{"compound": "CsAgBrF", "space_group": "P6₃mc", "method": "r2SCAN+rVV10", "minimum silver–fluorine bond distance d_min [Å]": 2.25, "minimum silver–bromine bond distance d_min [Å]": 2.72, "minimum cesium–fluorine bond distance d_min [Å]": 2.78}